free-standing ZrO2(111) (cubic P-43m parent phase, thickness of 5 cation layers), with 2 × (O replaced by 2 F) on each face per 45 Å² cell | PBEsol on r²SCAN+rVV10 geometries (remark: not checked against measurements; the film left that phase as it relaxed, and what it became depends on the search; the bare film was held to its symmetry) | E(products) − E(reactants) per O replaced by 2 F when the clean slab reacts with HF and liberates H2O: -2.064 eV
Pca2_1 HfO2 (100) slab in vacuum (2 cation layers), polar axis c, with 2 × (O replaced by 2 F) on each face per 25 Å² cell | r²SCAN+rVV10 (remark: not checked against measurements; rough, as the bare film leaves this phase) | E(products) − E(reactants) per O replaced by 2 F when the clean slab reacts with HF and liberates H2O: -2.230 eV
Pca2_1 Hf0.5Zr0.5O2 (011) slab in vacuum (8 cation layers), polar axis c, Hf and Zr in alternate planes, at -3% biaxial strain, with 1 × (OH⁻ added on the positive face and H⁺ added on the negative face) per 35 Å² cell | LDA on r²SCAN+rVV10 geometries (remark: not checked against measurements; rough, as the bare film leaves this phase) | formation energy per pair of surface charges from the clean film and H2O (negative when energetically favoured): -0.833 eV